Q: What does r²SCAN+rVV10 give for (ClOF2)(AsF6) (#33)?
A: The net magnetization is 0.00 Bohr magnetons per atom.

Task: estimate the PBEsol+DMFT at 600 K result for Bi2CoMnO6 (#15).
Answer: magnetic-ion contribution to the states at the poorer edge of that gap 8 %

Task: estimate the G0W0@r²SCAN result for HgCd2Te3 (#9).
Answer: lowest direct Eg^QP (G0W0 from r2SCAN) 1.05 eV and offset of the smallest direct gap above the band gap in G0W0 starting from r2SCAN 0.00 eV

Task: estimate the r²SCAN+U result for FeZrNbO6 (#102).
Answer: net magnetization 0.00 Bohr magnetons per atom

Q: What does GLLB-SC give for Mg2SnGeP4 (#82)?
A: The electronic band gap (DFT, GLLB-SC) is 2.73 eV.

Q: What does HSE06 give for Tl4SI2 (#55)?
A: The calculated smallest direct band-gap energy Eg,dir is 1.79 eV.

Task: estimate the r2SCAN result for sulvanite-type copper tantalum telluride.
Answer: net magnetization 0.00 Bohr magnetons per atom

Q: What does r2SCAN give for RbZnSn3 (#63)?
A: The average volume per atom is 29.1 Å³/atom.